According to r2SCAN+rVV10//rev-vdW-DF2, the bond-breaking step BH3* → BH2* + H* on chlorine-precovered ruthenium (0001), 5.9 Cl nm⁻² (1.02 nm² cell) (remark: the same calculation in rev-vdW-DF2 missed its lab check on clean surfaces' barriers; any barrier to entering the layer is left out) has a transition-state energy referenced to the vapor-phase reactant of -2.17 eV. At the rev-vdW-DF2 level, As in place of one Al atom 2.2 Å below the Al/Rh-terminated RhAl(110) surface shows a height of As relative to the top atomic plane of the clean surface of -2.12 Å, an As displacement from the ideal lattice site of 0.06 Å, a shortest As–Rh distance of 2.43 Å, a QTAIM charge of As of 0.18 e and a max. host atom displacement of 0.17 Å. At the transition-state theory on HSE06-D3(BJ)//r2SCAN+rVV10 level, the reaction WF6 → WF5* + F* at a full inhibitor layer of acetic acid (bound by AcOH + NH2* → C2H3O2* + NH3; 4.3 per nm²), less one molecule per cell, on a-Si3N4 with 4.3 NH2/nm² and 4.3 NH/nm² (1.16 nm² cell, gas at 10 Pa) (remark: not checked against measurements; its edge-sharing tetrahedra may be unusually reactive; one patch of a glass that a learned potential made; the slab has a lower form; with estimated vibrations) shows an activation energy for reaction out of the adsorbed state from the Arrhenius equation at 400 °C of 0.68 eV, a log10[k(400 °C)/s⁻¹] for the adsorbed precursor state reacting of 7.7, a log10 of the backward rate constant (s⁻¹) at 400 °C of 4.7 and a log10(forward TOF / s⁻¹) at 400 °C, without the back reaction of -0.6. According to harmonic transition-state theory on RPBE//rev-vdW-DF2, Ni–NO bond cleavage in adsorbed Ni(NO), giving Ni* + NO*, on Ni(111) (remark: a ligand is bound by another atom than usual) has a log10(k_1/s⁻¹), forward step, T = 200 °C of 12.0, a log10(k_1/s⁻¹), forward step, T = 300 °C of 12.1 and a log10(k_1/s⁻¹), forward step, T = 400 °C of 12.3. According to HSE06 hybrid DFT, a Sc dopant on a Hf site in HfO2 (space group Pca2_1) has a nearest-neighbor Sc-O distance (charge state +1) of 1.99 Å, a magnitude of the Sc displacement from its lattice site for defect charge +1 of 0.29 Å, a nearest-neighbor Sc-O distance (charge state -1) of 2.05 Å and a magnitude of the Sc displacement from its lattice site for defect charge -1 of 0.03 Å. At the TASK on r2SCAN geometries level, titanium-doped SnO2 (P42/mnm) with [Ti_Sn] = 5.7×10²⁰ cm⁻³ (2.08% of that sublattice) (periodic array of neutral dopants, at the undoped r2SCAN lattice, no spin-orbit coupling) (remark: not checked against measurements) shows a M_rms·V_cell for dopant scattering of electrons (q = 0.57 Å⁻¹, states 1.07 eV from E_c) of 59 eV Å³. At the PBEsol ΔSCF on r2SCAN+rVV10 geometries level, a surface Ni atom (bonded to H and 4 Si, and to Si of the adsorbate; 0.3 Å above the adsorbate-free surface's top heavy atom) beside intact adsorbed SiH(NMe2)3 on clean (010)-oriented NiSi surface (Pnma convention, b shorter than a and c) (coverage 0.89 per nm²) (remark: its lab check passed, but had no case like this; the thin slab distorts; the surface is metastable, as it has a lower form; at best metastable, as a reacted form is lower) shows a Ni 2p3/2 binding energy shift relative to the substrate peak of 0.05 eV. At the transition-state theory on PBE0-D3(BJ) on r2SCAN+rVV10 geometries level, one N2 molecule in amorphous HfSiO4 network (remark: not checked against measurements; a learned potential made the glass; uncertain by an order of magnitude or more; a real film may be far more permeable; in some cells what the saddle joins is unconfirmed, or the top is approximate, as no saddle converged) shows a log10 P (P in mol m⁻¹ s⁻¹ Pa⁻¹, dilute gas, 25 °C, median of 5 cells) of -46.8, a log10 P (P in mol m⁻¹ s⁻¹ Pa⁻¹, dilute gas, 200 °C, median of 5 cells) of -35.2, a log10 P (P in mol m⁻¹ s⁻¹ Pa⁻¹, dilute gas, 400 °C, median of 5 cells) of -29.2 and a log10 P (P in mol m⁻¹ s⁻¹ Pa⁻¹, dilute gas, 900 °C, median of 5 cells) of -23.1. At the LAK on r2SCAN geometries level, a Ga atom (bonded to 4 O; 3.51 Å from the defect) at an O vacancy holding two H (charge 0; as two H on metals; the missing O was bonded to 2 In, 1 Ga and 1 Zn; nearest metals In at 1.6 Å, Ga at 1.8 Å, Zn at 2.7 Å, In at 3.3 Å and Ga at 3.8 Å) in a-In–Ga–Zn–O with cation ratio In:Ga:Zn = 1:3:2 (remark: such values missed their lab check; a learned potential made the glass; the structure isn't a minimum in HSE06; includes a lasting rearrangement of the glass) shows a C_Q (e²qQ/h) of ⁷¹Ga of 21.0 MHz. According to optB88-vdW//r2SCAN+rVV10, (ethylcyclopentadienyl)(pyrrolyl)ruthenium adsorbed on a full inhibitor layer of (dimethylamino)trimethylsilane (bound by SiMe3(NMe2) + H* → SiC3H9* + C2H7N; 0.7 per nm²) on methylated a-SiO2 slab modeling SiOCH, bearing 2.8 Si-CH3 groups and 1.4 OH groups per nm² (1.45 nm² cell) (remark: not checked against measurements; one patch of a glass that a learned potential made; the slab may have a lower form) has an adsorption energy of the intact molecule, negative when bound of -0.92 eV. According to r2SCAN meta-GGA, F trapped at a vacancy of C in TaC (space group Fm-3m) (remark: not checked against measurements) has a log₁₀(N_vac/N_host) for a trapped F fraction of 0.5 at T = 100 °C of -64.6, a log₁₀(N_vac/N_host) for a trapped F fraction of 0.5 at T = 400 °C of -35.7 and a log₁₀(N_vac/N_host) for a trapped F fraction of 0.5 at T = 800 °C of -22.3. According to DFT-LDA, a parallel bilayer of HfS2 on ZrS2 in AbC CaB stacking (sites lettered from the bottom, anions in capitals, strained to a common lattice) (remark: not checked against measurements) has a stacking energy relative to AbC AbC of 70.25 meV per unit cell, an interlayer gap Δz between the interfacial atomic planes of 3.339 Å and an electrostatic potential jump from the vacuum below to the vacuum above of 48.5 mV. At the B2GP-PLYP-D3(BJ)//ωB97X-D3(BJ) level, the gas-phase dissociative ionization e⁻ + SiF2(OiPr) → SiF2 + OiPr⁺ (rearranged) + 2 e⁻ (remark: not checked against measurements) shows a reaction threshold energy from thermochemistry at 0 K of 8.60 eV. At the ωB97M-V//ωB97X-D3(BJ) level, the gas-phase reaction MoO2Br2 + C6H5OH → MoO(OC6H5)(OH)Br2 (second reactant: a molecular model of a phenolic hydroxyl; surface modeled: an oxidised carbon mask, or a resist) shows an Eckart tunneling correction factor for the highest transition state at 100 °C of 4.4, an Eckart tunneling correction factor for the highest transition state at 200 °C of 2.3, an Eckart tunneling correction factor for the highest transition state at 300 °C of 1.7 and an Eckart tunneling correction factor for the highest transition state at 400 °C of 1.5. At the ωB97M-V/SMD//B3LYP-D4 with no outer waters level, the aqueous [B(HO2)2(OH)2]⁻ ion (tetrahedral, singlet, ligand bound by 2 O, protonated at O ×2; ligand, in any protonation state: peroxide) shows a lowest Wiberg bond order from B to the ligand's O of 0.69, a highest Wiberg bond order from B to the ligand's O of 0.70, a B–OH Wiberg bond index (min) of 0.80 and a maximum B–OH Wiberg bond index of 0.83. According to ωB97M-V/C-PCM//B3LYP-D4, the aqueous cleavage of the Si-O bond of SiF2-O in the ring SiF2O(SiH2O)4 (a cluster model of SiO2) by water (3 further explicit waters, in pure water, associative path) (remark: this method missed its lab check; the change with temperature is unreliable) has a log10 of the reaction rate per bond in 1/s from the Eyring equation for pure water at 80 °C of 3.7 and a log10 of the reaction rate per bond in 1/s from the Eyring equation for pure water at 160 °C of 3.6.